Simulation summary

NHS2O4Cl2 (P2_1/c) | r²SCAN+rVV10 | mean atoms-in-molecules (AIM) charge on N: -1.56 e | mean atoms-in-molecules (AIM) charge on H: 0.55 e | mean atoms-in-molecules (AIM) charge on S: 3.35 e | mean atoms-in-molecules (AIM) charge on Cl: -0.19 e | mean atoms-in-molecules (AIM) charge on O: -1.33 e
Ag5Cl7 (P-1) | r²SCAN+rVV10 | mean atoms-in-molecules (AIM) charge on Ag: 0.73 e | mean atoms-in-molecules (AIM) charge on Cl: -0.52 e
Zn2IrCa6 (P2_1/c) | r2SCAN | mean atoms-in-molecules (AIM) charge on Ca: 1.16 e | mean atoms-in-molecules (AIM) charge on Ir: -2.71 e | mean atoms-in-molecules (AIM) charge on Zn: -2.13 e
AuAg2Mn (I4/mmm) | r2SCAN | mean atoms-in-molecules (AIM) charge on Mn: 0.92 e | mean atoms-in-molecules (AIM) charge on Ag: -0.10 e | mean atoms-in-molecules (AIM) charge on Au: -0.73 e
CsAsOF4 (P2_1/c) | r2SCAN | mean atoms-in-molecules (AIM) charge on Cs: 0.96 e | mean atoms-in-molecules (AIM) charge on As: 3.10 e | mean atoms-in-molecules (AIM) charge on O: -1.17 e | mean atoms-in-molecules (AIM) charge on F: -0.72 e
Mn3CoRh2As3 (Amm2) | r2SCAN | mean atoms-in-molecules (AIM) charge on Mn: 0.94 e | mean atoms-in-molecules (AIM) charge on Co: 0.06 e | mean atoms-in-molecules (AIM) charge on Rh: -0.48 e | mean atoms-in-molecules (AIM) charge on As: -0.64 e
PbCaNa2Br6 (R3) | r²SCAN+rVV10 | mean atoms-in-molecules (AIM) charge on Na: 0.87 e | mean atoms-in-molecules (AIM) charge on Ca: 1.57 e | mean atoms-in-molecules (AIM) charge on Pb: 1.23 e | mean atoms-in-molecules (AIM) charge on Br: -0.76 e
Ag9Hf (C2/m) | r2SCAN | mean atoms-in-molecules (AIM) charge on Hf: 1.65 e | mean atoms-in-molecules (AIM) charge on Ag: -0.18 e
Ru6Zr2B (Fm-3m) | r2SCAN | mean atoms-in-molecules (AIM) charge on Zr: 1.67 e | mean atoms-in-molecules (AIM) charge on Ru: -0.52 e | mean atoms-in-molecules (AIM) charge on B: -0.23 e
Mo3SeCl7 (P3m1) | r²SCAN+U+rVV10 | mean atoms-in-molecules (AIM) charge on Mo: 1.61 e | mean atoms-in-molecules (AIM) charge on Se: -0.63 e | mean atoms-in-molecules (AIM) charge on Cl: -0.60 e
Zr2VIr3 (P63/mmc) | r2SCAN | mean atoms-in-molecules (AIM) charge on Zr: 1.66 e | mean atoms-in-molecules (AIM) charge on V: 1.05 e | mean atoms-in-molecules (AIM) charge on Ir: -1.46 e
Sc6Ni5Zn (Cmmm) | r2SCAN | mean atoms-in-molecules (AIM) charge on Sc: 1.48 e | mean atoms-in-molecules (AIM) charge on Ni: -1.55 e | mean atoms-in-molecules (AIM) charge on Zn: -1.15 e
PrCo2P2 (I4/mmm) | r2SCAN | mean atoms-in-molecules (AIM) charge on Pr: 1.59 e | mean atoms-in-molecules (AIM) charge on Co: 0.07 e | mean atoms-in-molecules (AIM) charge on P: -0.87 e
EuCO2Cl (C2/m) | r2SCAN | mean atoms-in-molecules (AIM) charge on Eu: 1.74 e | mean atoms-in-molecules (AIM) charge on C: 1.66 e | mean atoms-in-molecules (AIM) charge on O: -1.30 e | mean atoms-in-molecules (AIM) charge on Cl: -0.80 e
RbK5Br6 (C2/m) | r²SCAN+rVV10 | mean atoms-in-molecules (AIM) charge on Rb: 0.83 e | mean atoms-in-molecules (AIM) charge on K: 0.84 e | mean atoms-in-molecules (AIM) charge on Br: -0.84 e
NaTlIn2Br4 (P2/m) | r²SCAN+rVV10 | mean atoms-in-molecules (AIM) charge on Na: 0.88 e | mean atoms-in-molecules (AIM) charge on Tl: 0.64 e | mean atoms-in-molecules (AIM) charge on In: 0.72 e | mean atoms-in-molecules (AIM) charge on Br: -0.74 e
Al7Zn2La3 (R-3m) | r2SCAN | mean atoms-in-molecules (AIM) charge on La: 1.16 e | mean atoms-in-molecules (AIM) charge on Zn: -1.08 e | mean atoms-in-molecules (AIM) charge on Al: -0.19 e
NaAs4O6Br (Pnma) | r²SCAN+rVV10 | mean atoms-in-molecules (AIM) charge on Na: 0.90 e | mean atoms-in-molecules (AIM) charge on As: 1.79 e | mean atoms-in-molecules (AIM) charge on O: -1.23 e | mean atoms-in-molecules (AIM) charge on Br: -0.68 e
GaTi4C2 (Cmcm) | r2SCAN | mean atoms-in-molecules (AIM) charge on Ti: 1.41 e | mean atoms-in-molecules (AIM) charge on Ga: -1.53 e | mean atoms-in-molecules (AIM) charge on C: -2.06 e
VSF3 (P2_1/c) | r²SCAN+U | mean atoms-in-molecules (AIM) charge on V: 2.06 e | mean atoms-in-molecules (AIM) charge on S: 0.07 e | mean atoms-in-molecules (AIM) charge on F: -0.71 e
CrCaKBr6 (P-31c) | r²SCAN+U+rVV10 | mean atoms-in-molecules (AIM) charge on K: 0.85 e | mean atoms-in-molecules (AIM) charge on Ca: 1.56 e | mean atoms-in-molecules (AIM) charge on Cr: 1.52 e | mean atoms-in-molecules (AIM) charge on Br: -0.66 e
Cr6CN2 (P-31m) | r2SCAN | mean atoms-in-molecules (AIM) charge on Cr: 0.85 e | mean atoms-in-molecules (AIM) charge on C: -1.80 e | mean atoms-in-molecules (AIM) charge on N: -1.64 e
AlMnP (Pnma) | r2SCAN | mean atoms-in-molecules (AIM) charge on Mn: 0.21 e | mean atoms-in-molecules (AIM) charge on Al: 1.62 e | mean atoms-in-molecules (AIM) charge on P: -1.83 e
AlZn3Ag2 (C2/c) | r2SCAN | mean atoms-in-molecules (AIM) charge on Ag: -0.47 e | mean atoms-in-molecules (AIM) charge on Zn: 0.04 e | mean atoms-in-molecules (AIM) charge on Al: 0.84 e
C2H6NaO3PSe (P2_1/c) | r²SCAN+rVV10 | mean atoms-in-molecules (AIM) charge on Na: 0.90 e | mean atoms-in-molecules (AIM) charge on H: 0.06 e | mean atoms-in-molecules (AIM) charge on C: 0.10 e | mean atoms-in-molecules (AIM) charge on P: 3.20 e | mean atoms-in-molecules (AIM) charge on O: -1.50 e | mean atoms-in-molecules (AIM) charge on Se: -0.13 e
Sc2PdGa8 (P4/mmm) | r2SCAN | mean atoms-in-molecules (AIM) charge on Sc: 1.42 e | mean atoms-in-molecules (AIM) charge on Pd: -0.95 e | mean atoms-in-molecules (AIM) charge on Ga: -0.24 e
YErO2Te (P2_1/m) | r2SCAN | mean atoms-in-molecules (AIM) charge on Er: 2.08 e | mean atoms-in-molecules (AIM) charge on Y: 2.13 e | mean atoms-in-molecules (AIM) charge on O: -1.43 e | mean atoms-in-molecules (AIM) charge on Te: -1.36 e
TiInCs2Cl6 (Immm) | r²SCAN+U+rVV10 | mean atoms-in-molecules (AIM) charge on Cs: 0.89 e | mean atoms-in-molecules (AIM) charge on In: 0.85 e | mean atoms-in-molecules (AIM) charge on Ti: 1.90 e | mean atoms-in-molecules (AIM) charge on Cl: -0.76 e
SrTe2O6 (P312) | r2SCAN | mean atoms-in-molecules (AIM) charge on Sr: 1.71 e | mean atoms-in-molecules (AIM) charge on Te: 2.88 e | mean atoms-in-molecules (AIM) charge on O: -1.24 e
In2MnBr6Cl2 (C2/m) | r²SCAN+U+rVV10 | mean atoms-in-molecules (AIM) charge on Mn: 1.39 e | mean atoms-in-molecules (AIM) charge on In: 1.50 e | mean atoms-in-molecules (AIM) charge on Br: -0.52 e | mean atoms-in-molecules (AIM) charge on Cl: -0.64 e
Hf2Pt3Cu (P4mm) | r2SCAN | mean atoms-in-molecules (AIM) charge on Hf: 1.88 e | mean atoms-in-molecules (AIM) charge on Pt: -1.19 e | mean atoms-in-molecules (AIM) charge on Cu: -0.20 e
YCuBi2 (P4/nmm) | r²SCAN+rVV10 | mean atoms-in-molecules (AIM) charge on Y: 1.63 e | mean atoms-in-molecules (AIM) charge on Cu: -0.25 e | mean atoms-in-molecules (AIM) charge on Bi: -0.69 e